DFT results

Li2CuVS4 [Pma2] was studied in HSE06, where its calculated bandgap equals 2.3 eV.
Sr3Bi2Br2 [P4/nmm] was studied in r²SCAN+rVV10, where its plasma energy (minimum over polarisation directions) equals 0.10 eV, its Ep,mid/Ep,max of the three principal plasma energies equals 1, its flat-surface absorptance averaged over the solar spectrum equals 60 %, its luminous transmittance in daylight (200 nm film) equals 1 %, its quasi-static Q_LSPR (−ε1/ε2) at 555 nm equals 0.00 and its reflectance at 555 nm equals 23 %.
Mg2GeO4 [I-42d] was studied in HSE06, where its calculated bandgap equals 5.2 eV. Experiment gives Mg2GeO4 (spinel, Fd-3m) an optical gap of 5.1 eV (film, spectroscopic ellipsometry).
A (100)-oriented surface of Sr3LaCu2Al2O10 [P2_1] was studied in r2SCAN, where its surface formation energy equals 1.2 J m-2.
Within Boltzmann equation in PET-MAD, on a structure that the potential relaxed and DFT didn't, Ba2TiO4 [P2_1/c] (temperature: 300) is found to have a Tr(κL)/3 at 300 K (BTE, ML interatomic potential) of 1.20 W/m·K, a lattice thermal conductivity along the most conductive direction at 300 K from the Boltzmann transport equation with a machine-learned potential of 1.43 W/m·K, a lowest directional lattice thermal conductivity at 300 K from the Boltzmann transport equation with a machine-learning interatomic potential of 1.06 W/m·K, a ratio of κL along the most conductive direction to that along the least conductive at 300 K (Boltzmann transport, ML interatomic potential) of 1.34, an orientation-averaged phonon thermal conductivity at 300 K excluding phonon-isotope scattering (BTE with MLIP force constants) of 1.20 W/m·K and an avg. phonon linewidth/frequency (300 K, BTE, ML potential) of 4.89 %.
Within r2SCAN, ZrNbN [P4/mmm] is found to have a density of 7.74 g/cc, a signed distance to the hull of all other phases (positive above) of 20 meV per atom, a cohesive energy of 6.92 eV per atom and a density of states at the Fermi energy of 0.52 per eV per atom.
La4Ni3O10 [Cmce] was studied in r2SCAN (remark: the magnetic order is undecided), where its largest atom-resolved magnetic moment equals 1.30 Bohr magnetons, its magnetization equals 0.23 T, its absolute spin polarisation at the Fermi level equals 100 % and its energy change from FM to the most stable non-FM ordering equals 0.0 meV per magnetic atom.
The (100) surface of Tl5TiF9 [Pmc21] was studied in r2SCAN, where its surface formation energy equals 0.2 J m-2.
Within HSE06, CaTi4(PO4)6 [R-3] is found to have a calculated bandgap of 4.6 eV.
A (111)-oriented surface of Fe3Zn [Fm-3m] was studied in r2SCAN, where its surface formation energy equals 2.2 J m-2.
CdGa6As4Se4 [F-43m] was studied in DD-r²SCANH with spin-orbit coupling, where its DD-r²SCANH direct–fundamental gap difference Eg,dir − Eg equals 0.00 eV.
The (11-23) surface of Y2O3 [R-3] was studied in r2SCAN, where its surface formation energy equals 1.4 J m-2. As measured, Y2O3 (cubic, Ia-3) has a mean surface energy of 1.66 J/m² (surface enthalpy).
Within r²SCAN+rVV10, K2NaSbSeS3 [Cm] is found to have a density of 3.07 g/cc, a signed distance to the hull of all other phases (positive above) of 1 meV per atom and a cohesive energy of 3.24 eV per atom.
GaAl4P5 [R3m] was studied in r²SCAN+rVV10, where its signed distance to the hull of all other phases (positive above) equals 1 meV per atom and its cohesive energy equals 4.26 eV per atom.
A (11-23)-oriented surface of RuB [P6_3/mmc] was studied in r2SCAN, where its surface formation energy equals 2.4 J m-2.
Sc2WO6 [P42/mnm] was studied in r²SCAN+U, where its modulus of rigidity (G) equals 95 GPa and its Young's modulus equals 246 GPa.
Within r2SCAN, a (001)-oriented surface of Te2Se [P2_1/c] is found to have a VBM depth below vacuum of 5.0 eV.
Zr3Al3N [Fd-3m] was studied in r2SCAN, where its modulus of rigidity (G) equals 95 GPa and its Young's modulus equals 233 GPa.
Cd2SnSiAs4 [I-4] was studied in r²SCAN+rVV10, where its BTE-calculated LTC along the a axis at 300 K using r2SCAN equals 6.20 W/m·K, its r2SCAN lattice thermal conductivity κL in the b direction at 300 K from the phonon Boltzmann equation equals 6.20 W/m·K, its c-axis κ_lat at 300 K from first-principles Boltzmann transport (r²SCAN) equals 5.70 W/m·K, its MFP below which phonons contribute 50% of κ_lat at 300 K (r²SCAN, BTE) equals 214.5 nm, its directionally averaged lattice thermal conductivity κl at 300 K for a monoisotopic composition (Peierls–Boltzmann equation, r2SCAN) equals 6.11 W/m·K and its four-phonon contribution to the total scattering rate of heat-carrying phonons at 300 K (BTE, r2SCAN) equals 14.6 %.
TaNbO5 [Cc] was studied in r2SCAN, where its density equals 6.98 g/cc, its signed distance to the hull of all other phases (positive above) equals 2 meV per atom and its cohesive energy equals 7.07 eV per atom.
Within r²SCAN+U+rVV10, murdochite-type Ni6MnO8 is found to have a calculated Eg (direct) of 2.68 eV.
TiSn6O8 [F-43m] was studied in r2SCAN, where its net magnetic moment μ equals 0.0 Bohr magnetons per atom.
In3SnO6 [R-3] was studied in r2SCAN, where its calculated bandgap equals 0.0 eV.
Within r2SCAN, ordered Mg0.5Zn0.5O [Pna2_1] is found to have a BTE-calculated LTC along the a axis at 300 K using r2SCAN of 23.78 W/m·K, a r2SCAN lattice thermal conductivity κL in the b direction at 300 K from the phonon Boltzmann equation of 24.20 W/m·K, a c-axis κ_lat at 300 K from first-principles Boltzmann transport (r²SCAN) of 28.24 W/m·K, a MFP below which phonons contribute 50% of κ_lat at 300 K (r²SCAN, BTE) of 159.8 nm, a directionally averaged lattice thermal conductivity κl at 300 K for a monoisotopic composition (Peierls–Boltzmann equation, r2SCAN) of 26.87 W/m·K and a four-phonon contribution to the total scattering rate of heat-carrying phonons at 300 K (BTE, r2SCAN) of 5.5 %.